- rhombohedral HfTeCl2 (R3m, No. 160): r2SCAN meta-GGA enthalpy of formation -1.08 eV atom⁻¹
- 3C-aluminium nitride, ε_biax = -1% in the (001) plane: evGW0@r²SCAN calculated VBM–CBM gap 5.20 eV [experiment: unstrained AlN (zinc blende, F-43m): band gap 5.34 eV (indirect)]
- triclinic In2Ga2TeS3Se2 (P1, No. 1): DFT (PBEsol) (remark: doubtful) static dielectric constant 12.4
- orthorhombic Li2SiS3 (Cmc21, No. 36): r2SCAN meta-GGA (remark: without LO-TO splitting) highest optical phonon frequency at Γ 593 cm^-1
- Fr2CuAgTiS4 (C222): HSE06 hybrid DFT enthalpy of formation -1.15 eV atom⁻¹
- Ti2Mo2C3 (C2/m), +2.25% biaxial strain in the (001) plane: HSE06 hybrid DFT density of electronic states g(E) within roughly 0.2 eV on either side of the Fermi level 0.316 states/eV per atom, total energy per atom referenced to zero strain 18.10 meV atom⁻¹, mean in-plane stress (negative in compression) 10.84 GPa
- monoclinic AgYCa2Se4 (P2/m, No. 10): r²SCAN+D3(BJ)-ATM orientationally averaged electronic relative permittivity εr,∞ 6.332, n_avg (long-wavelength limit, mean over directions) 2.516
- Cs2H4AsP (Imm2): DFT (PBEsol) harmonic average of the effective mass of holes over crystal directions 0.531 m0, arithmetic mean of the Voigt and Reuss shear moduli 8.63 GPa, VRH Young's modulus 21.19 GPa, maximum phonon frequency at Γ (simulation cell) 2188 cm^-1, CsH2As–CsH2P mixing energy (Amm2 endmembers as reference) 1.013 meV atom⁻¹, νH 0.228
- tetragonal ordered Si0.25Ge0.75 (I-42d, No. 122): HSE06 hybrid DFT calculated VBM–CBM gap 1.06 eV
- cubic SnZn3O (Pm-3m, No. 221): r²SCAN+SOC density of electronic states g(E) within roughly 0.2 eV on either side of the Fermi level 0.329 states/eV per atom
- tetragonal MgAuCa2 (P4/mmm, No. 123): MACE-MPA-0 (machine-learned potential) second-order elastic constant C44 24.33 GPa, νH 0.272, longitudinal sound velocity vl (polycrystalline) 3.358 km/s, aggregate shear-wave velocity VS 1.881 km/s, Debye temperature derived from elastic moduli 207.5 K
- rhombohedral ordered Sn0.5Ge2.5C (R3m, No. 160): DFT (PBEsol) density of electronic states g(E) within roughly 0.2 eV on either side of the Fermi level 0.106 states/eV per atom, arithmetic mean of the Voigt and Reuss shear moduli 51.81 GPa, VRH Young's modulus 127.5 GPa, second-order elastic constant C11 144.4 GPa, second-order elastic constant C12 40.15 GPa, second-order elastic constant C13 34.44 GPa
- Y2SbSe (C2/m): r²SCAN+SOC density of electronic states g(E) within roughly 0.4 eV on either side of the Fermi level 0.377 states/eV per atom
- rhombohedral Cd3Sb2S4Te2 (R-3m, No. 166): BEEF-vdW harmonic average of the effective mass of holes over crystal directions 0.660 m0
- tetragonal Cs2SeF4Cl2 (I4/m, No. 87): HSE06 hybrid DFT calculated minimum direct energy gap 3.883 eV
- monoclinic aluminium orthovanadate (AlVO4) (P2/c, No. 13): HSE06 hybrid DFT calculated VBM–CBM gap 2.89 eV